First-principles data

Compound; Symmetry; Method; Result
Sr₂Te₂S₅; P1̄; r2SCAN+rVV10; "electron mass (at 12° from b) 0.38 m_e; electron mass (at 19° from the normal to the ab plane) 0.71 m_e; electron mass (at 22° from a) 3.8 m_e"
HgP₂; P6₃/mmc; r2SCAN+rVV10; "hole mass (in the ab plane) 0.29 m_e; hole mass (along c) 0.15 m_e"
Cu₆Zn₂Si; C2/m; r2SCAN; "nearest neighbours (Cu–Si) 2.51 Å; nearest neighbours (Cu–Cu) 2.52 Å; nearest neighbours (Cu–Zn) 2.52 Å"
NiGe₆₄; R3̄m; r2SCAN; "field gradient Vzz (Ni) 2.11 ×10²¹ V/m²; field gradient's asymmetry (Ni) 0.00; quadrupole coupling size (Ni) 8.27 MHz; highest NQR line (Ni) 4.13 MHz"
La₃CuO₂S₃; Pnma; HSE06; calculated band gap 1.83 eV
Ba4ZrV3O12; C2; r2SCAN+U; "energy above hull 44 meV/atom; density 5.94 g/cm³"
Ti₆ZnAs₂; P6̄2m; r2SCAN; "quadrupole coupling size (As) 24.9 MHz; highest NQR line (As) 12.5 MHz"
BaMgPd; P4/nmm; r2SCAN; "interband ε2 (3 eV) 7.4; interband ε2 (5 eV) 2.0"
Ce₂NCl₂F; Ibam; r2SCAN+U; calculated band gap 1.39 eV
C₁₀H₆Cu₃N₁₆O₄; P2₁/c; r2SCAN+rVV10; "electron density of states mass 15 m_e; effective density of conduction states at 300 K 1.5e+21 per cm³; distance to the next conduction band of its spin 0.00 eV; hole mass 21 m_e; hole density of states mass 13 m_e; effective density of valence states at 300 K 1.2e+21 per cm³"
K₂U₂O₇; P2₁/c; r2SCAN; "shear modulus 36.5 GPa; Young's modulus 92.2 GPa; Poisson ratio 0.26; density 6.00 g/cm³; hydrostatic bulk modulus 56.3 GPa; universal anisotropy index 1.1"
CaNiBi₂; P4/nmm; r2SCAN+rVV10; "mean Bader basin volume (Ca) 14.5 Å³; mean Bader basin volume (Ni) 16.5 Å³; mean Bader basin volume (Bi) 33.9 Å³"
FePd₂Au; P4/mmm; r2SCAN; "magnetisation 0.75 T; spin polarisation at Fermi level -40 %"
KNbO₃; Pm3̄m; r2SCAN; calculated band gap 1.94 eV
Mg5MnS6; C2/m; r2SCAN; distance to the next valence band of its spin 0.04 eV
Ru2ZnGe; P4/mmm; HSE06; calculated band gap 0.00 eV
Ag₃Sc₃ZrS₈; R3̄m; r2SCAN; "energy above hull 42 meV/atom; cohesive energy 4.81 eV/atom; density 4.33 g/cm³"
MnCo₃Si₄; R3; r2SCAN; elastic constant (C15) 1.7 GPa
Ca₂YAgTe₄; P2/m; r2SCAN+rVV10 shifted to the HSE06 gap; "refractive index at long wavelengths 2.74; electronic permittivity 7.52; refractive index at 589 nm 3.10; birefringence at long wavelengths 0.044; birefringence at 589 nm 0.119; onset of direct absorption at 1 per μm 2.25 eV"
BaZnBi₂; I4/mmm; r2SCAN+rVV10; "elastic constant (C11) 81.0 GPa; elastic constant (C12) 28.3 GPa; elastic constant (C13) 24.8 GPa; elastic constant (C33) 45.8 GPa; elastic constant (C44) 21.0 GPa; elastic constant (C66) 38.0 GPa"
cubic ye'elimite (Ca4Al6O12(SO4)); I-43m; r2SCAN; "bulk over shear modulus 2.69; longitudinal sound speed 7.59 km/s; transverse sound speed 3.79 km/s; mean sound speed 4.25 km/s; Debye temperature 513 K; minimum lattice thermal conductivity 1.4 W/(m K)"
C₁₂H₆MnN₂O₄; C2/c; r2SCAN+rVV10; "electrons per atom (filled shells, N 2p) 3.5; band centre from the valence band top (filled shells, N 2p) -5.31 eV; electrons per atom (filled shells, H 1s) 0.6; band centre from the valence band top (filled shells, H 1s) -7.02 eV"
Hf₂ZnGa; Amm2; r2SCAN; "plasma frequency 4.89 eV; rms Fermi velocity 5.27 ×10⁵ m/s; resistivity times mean free path 11.3 ×10⁻¹⁶ Ω m²; lowest plasma frequency 3.95 eV; highest plasma frequency 6.33 eV; resistivity times mean free path along best axis 7.02 ×10⁻¹⁶ Ω m²"
CaIn₃; P6₃/mmc; r2SCAN; "permittivity at 633 nm (ε1) -25; permittivity at 633 nm (ε2) 17"
La₂HfN₂S₂; I4/mmm; HSE06; "calculated least direct gap 1.84 eV; calculated band gap with spin-orbit coupling 1.62 eV; calculated least direct gap with spin-orbit coupling 1.68 eV"
Rh₄Zn₃Sn; P4/mmm; r2SCAN; "shear modulus 86.9 GPa; Young's modulus 227 GPa; Poisson ratio 0.31; density 10.7 g/cm³; hydrostatic bulk modulus 195 GPa; universal anisotropy index 0.32"
K₇BaLu₂B₁₅O₃₀; R32; r2SCAN; distance to the next valence band 0.00 eV
Rb₂ZrSi₃O₉; P6₃/m; r2SCAN; volume 14.8 Å³/atom
MgZrAg; P4/nmm; r2SCAN; "elastic constant (C11) 122 GPa; elastic constant (C12) 47.7 GPa; elastic constant (C13) 58.6 GPa; elastic constant (C33) 93.7 GPa; elastic constant (C44) 63.1 GPa; elastic constant (C66) 45.4 GPa"
RbS2AtO8; C2/m; r2SCAN; "hole mass (along b) 3.2 m_e; hole mass (at 14° from the normal to the ab plane) 24 m_e; hole mass (at 14° from a) 49 m_e"
Pd₅Au₆; Cmmm; r2SCAN; "mean Bader basin volume (Pd) 15.1 Å³; mean Bader basin volume (Au) 18.9 Å³"
Sc6GeSe3S2; C2/m; r2SCAN; mean interband ε2 from 800 to 2500 nm 9.2